Simulation summary

gallium mononitride (GaN), complex formed by a F atom occupying a N lattice site and an O atom occupying a N lattice site, charge state +1 by r2SCAN (remark: such values missed their lab check, which had only other elements) → Ga 2p binding energy shift relative to defect-free bulk in the initial-state approximation (single atom 0.8 Å from the defect centre) 0.64 eV, Ga 2p binding energy shift relative to defect-free bulk in the initial-state approximation (single atom 1.9 Å from the defect centre) 0.47 eV, Ga 2p binding-energy shift from the defect-free crystal in the initial-state approximation (average of 2 atoms 2.9 Å from the defect center) 0.68 eV, Ga 2p binding-energy shift from the defect-free crystal in the initial-state approximation (average of 2 atoms 3.2 Å from the defect center) 0.86 eV, Ga 2p binding energy shift relative to defect-free bulk in the initial-state approximation (single atom 3.8 Å from the defect centre) 0.54 eV, Ga 2p binding energy shift relative to defect-free bulk in the initial-state approximation (single atom 4.4 Å from the defect centre) 0.37 eV
β-gallium sesquioxide, complex formed by a N atom occupying an O lattice site and a N atom occupying an O lattice site, net charge 0, at the O lattice position having 3 Ga atoms 1.84 to 1.94 Å away by r2SCAN (remark: such values missed their lab check, which had only other elements) → Ga 2p binding-energy shift from the defect-free crystal in the initial-state approximation (average of 4 atoms 2.3 Å from the defect center) 0.08 eV, Ga 2p binding-energy shift from the defect-free crystal in the initial-state approximation (average of 2 atoms 2.4 Å from the defect center) 0.03 eV, Ga 2p binding energy shift relative to defect-free bulk in the initial-state approximation (single atom 4.4 Å from the defect centre) -0.10 eV